Computed values

Compound, Symmetry, System, Method, Result
tetragonal HfZrNbSb, "I4/mmm, No. 139", -, SOGGA, density of states within about 0.2 eV of the Fermi level 0.611 states/eV per atom
trigonal BaSi2, "P-3m1, No. 164", "uniaxial ε_[11-20] = +1.6%, ε⊥ = 0", vdW-DF-C09, "density of states within about 0.2 eV of the Fermi level 0.339 states/eV per atom; mean Fermi velocity 5.759 10⁵ m/s; energy relative to the unstrained cell 2.299 meV/atom; uniaxial stress, positive in tension 1.661 GPa"